Calculated properties

## single Pd atom adsorbed at the B step edge (triangular microfacet) of Ru(0001)
DFT-PBEsol results
d$_{NN}$(Ru) at the step foot: 2.58 Å
QTAIM charge at the foot of the step: -0.21 e
magnitude of the Hirshfeld-partitioned spin moment at the step foot: 0.00 μB